First-principles data

crystal; theory; remark; electronic reaction energy ΔE_r [eV]; reaction free energy ΔG(T = 200 °C, p_i = 1 bar for each gas) [eV]; reaction free energy ΔG(T = 300 °C, p_i = 1 bar for each gas) [eV]; reaction free energy ΔG(T = 400 °C, p_i = 1 bar for each gas) [eV]
reaction Nb(N(CH3)2)5(g) + Si2Cl6(g) + 1/2 H2(g) → NbSi2(s) + 5 HCN(g) + 5 CH4(g) + 6 HCl(g); optB88-vdW//rev-vdW-DF2; this method missed its lab check, putting depositions too far uphill; 10.27; -0.48; -2.44; -4.40
the reaction Mo(CH2CHCH2)4(g) + 6 N2H4(g) → Mo(s) + 12 HCN(g) + 16 H2(g); rev-vdW-DF2; this method missed its lab check, putting depositions too far uphill; 13.72; -4.62; -7.56; -10.55
reaction Ti(CH3CH(CH3)O)4(g) + 3 Al(CH3)3(g) → Al3Ti(s) + 4 CH3C(CH3)O(g) + 3 CH3CCH(g) + 19/2 H2(g); r2SCAN+rVV10//rev-vdW-DF2; this method missed its lab check, putting depositions too far uphill; 15.48; 6.15; 4.60; 3.05
reaction 20 Mo(s) + Mo((CH3)3CN)2Cl2(g) → MoCl2(s) + 8 Mo2C(s) + 2 Mo2N(s) + 9 H2(g); optB88-vdW//rev-vdW-DF2; this method missed its lab check, putting depositions too far uphill; -3.32; -9.70; -10.57; -11.48